gaseous TiCl3(OtBu), name: (tert-butoxo)trichlorotitanium by PBE0-D3(BJ)//ωB97X-D3(BJ) (remark: not checked against measurements; the ion is at best metastable) => adiabatic ionisation potential (AIP) 9.85 eV